r2SCAN molecular dynamics gives one impact of a neutral 35 eV Ar atom on restructured form of amorphous Al₂O₃ with F (incident along the normal, on a line that passes 1.32 Å from F 0.7 Å above the top and 1.45 Å from Al 0.5 Å below the top, slab at 0 K, depths below the host's highest atom, negative above it) (remark: one trajectory, not a mean; a learned potential made the glass) an increase in potential energy at t = 205.7 fs of 12.23 eV.

r2SCAN molecular dynamics gives the recoil ejection of Cu from the surface of clean Cu(111) surface after addition of 9.1 F/nm² (kick along the outward normal to the Cu atom, which has 9 Cu-Cu and 2 Cu-F bonds to the surface and lies 1.33 Å below the highest atom, 0.66 nm² cell at 0 K, one trajectory after a recoil of 5.908 eV) (remark: may be off, as the trajectory didn't conserve energy well) an increase in potential energy at t = 112.27 fs of 3.92 eV, an increase in potential energy at t = 135.15 fs of 4.60 eV and an increase in potential energy at t = 167.84 fs of 4.97 eV.